crystal	space group	case	theory	remark	surface energy σ [J/m²]
LaPd8In2	P-1	(010) surface, 6.2 Å film	r2SCAN+SOC	doubtful: it includes the strain energy of another functional's geometry	1.34